At the vdW-DF3-opt1 level, CdSbO2Cl(010) [P21/m] (10.0 Å slab) shows a valence band maximum below the vacuum level of 6.16 eV.